Computed values

HoFeSi (P4/nmm); r2SCAN; spectral position of the reflectivity minimum: 420 nm; reflectivity at the bottom of the spectral dip: 37 %
BaMgSe2 (Pnma); r2SCAN+rVV10 shifted to the HSE06 gap; theoretical absorption threshold measured from the band-gap energy: 0.87 eV; E_onset (direct absorption, α = 10/μm): 3.94 eV; absorption coefficient at 589 nm from direct transitions: 0.00 per μm; ideal solar cell efficiency for a 0.5 μm thick absorber with direct absorption only: 2.9 %
Rb3Ni2PaO6 (C2/m); r2SCAN+U; shear modulus μ: 44.4 GPa; elastic modulus (E): 115 GPa; Poisson's ratio (μ): 0.30; mass density: 6.52 g/cc; bulk modulus: 94.5 GPa; universal anisotropy factor AU: 0.38
Ca2Pd4AgAs3 (P-4m2); r2SCAN; mass density: 7.26 g/cc